First-principles data

According to LDA+SOC, boron monoselenide (BSe) (P63mc, no. 186) has a DOS near EF (about ±0.2 eV) of 0.373 states/eV per atom and a mean Fermi velocity ⟨vF⟩ of 6.248 10⁵ m/s.
At the SevenNet-0 (machine-learned potential) level, Pt2PdSrO6 (Cmmm, no. 65) shows a G_VRH of 49.58 GPa, a VRH Young's modulus of 135.4 GPa, a ν_VRH of 0.365, a polycrystalline longitudinal elastic wave velocity vl of 5.154 km/s, a polycrystalline shear wave velocity of 2.377 km/s and an elastic-constant Debye temperature TD of 340.2 K.
At the HSE06 level, AuLaTe2 (Pnnm, no. 58) shows a ρ of 7.013 g/cc, a mean distance to the closest neighbouring atom of 2.765 Å, a cell length a of 7.104 Å, a cell parameter along the b axis of 8.067 Å, a unit cell dimension c of 4.884 Å and a d_avg (Te site to first-shell neighbours) of 2.608 Å.
At the r2SCAN level, MgZnSe2 (R-3m) shows an electron effective mass of 0.23 m_e.